DFT results

Task: estimate the OFR2 result for monoclinic Y4HfZrC6 [C2/m, No. 12] (remark: doubtful: it includes the strain energy of another functional's geometry).
Answer: energy of mixing from Y2ZrC3 and Y2HfC3 in the P-3m1 structure 0.567 meV/atom